DFT results

CoSi [P213], disorder due to antisite defects, long-range order parameter 0.75, where 1 is ordered and 0 random, begun with parallel moments; PBEsol; density of states at the Fermi level 0.53 states/(eV atom); energy above the perfect crystal 0.250 eV/atom
TiSi2 [Fddd], unsupported (111) film with a thickness of 1.24 nm, made, with a the shortest axis and c the longest, 20 atomic layers, both faces Si-terminated and cut 0.28 Å above the next Si layer, with 4.4 Cl atoms/nm² adsorbed in an ordered layer on the top face; r2SCAN; density of states at the Fermi level (per atom of the conductor) 0.473 states/(eV atom)
Pt2Si [I4/mmm], freestanding NW (wire axis ∥ [110], D = 0.8 nm), 18 atoms per repeat, as Pt12Si6; PBEsol + non-self-consistent spin-orbit coupling on rescaled r²SCAN geometries; density of states at the Fermi level (broadened, with the Fermi level inside its gap) 0.195 states/(eV atom)
Pt [Fm-3m], free-standing 0.68 nm thick (111) film, 3 atomic layers, with 7.5 H atoms/nm² adsorbed in an ordered layer on the top face; r²SCAN on rescaled PBEsol geometries; density of states at the Fermi level (per atom of the conductor) 1.48 states/(eV atom)
a-Ti60W15N25, melt-quenched; PBEsol (remark: a learned potential made the glass); density of states at the Fermi level 0.78 states/(eV atom)
RuSi [Pm-3m], free-standing 1.86 nm thick (110) film, 9 atomic layers; PBEsol on rescaled r²SCAN geometries; density of states at the Fermi level 0.267 states/(eV atom)
Rh [Fm-3m], randomly distributed Ag_Rh substitutional defects, 5.8 per 100 lattice sites; r²SCAN on PBEsol geometries; density of states at the Fermi level 1.2 states/(eV atom)
IrAl3 [P63/mmc], unsupported (10-10) film with a thickness of 1.2 nm, made, 10 atomic layers, both faces Al-terminated; PBEsol on rescaled r²SCAN geometries (remark: partly reconstructed from the ideal cut); density of states at the Fermi level 0.347 states/(eV atom)